DFT results

| Crystal | Space group | System | Theory | Ionization potential [eV] |
|---|---|---|---|---|
| (001)-oriented NiAl2O4 surface | Imma, No. 74 | - | r²SCAN+U | 8.51 |
| (001)-oriented BaLa2O4 surface | Pnma, No. 62 | - | r2SCAN meta-GGA | 4.54 |
| (11-20)-oriented MgCdInAsSe2 surface | P3m1, No. 156 | - | r2SCAN meta-GGA | 5.73 |
| (010)-oriented BeGaAsTe surface | Pmn2_1, No. 31 | - | r²SCAN+rVV10 | 5.19 |
| (112)-oriented GdAlO3 perovskite surface | - | - | r2SCAN meta-GGA | 6.63 |
| (001)-oriented ZnSb2 surface | P4_12_12, No. 92 | - | r2SCAN meta-GGA | 4.62 |
| (10-11)-oriented LiTl2CrF6 surface | P-3m1, No. 164 | - | r2SCAN meta-GGA | 5.48 |
| CuBS2 | Pca21 | (010) surface | r2SCAN meta-GGA | 5.56 |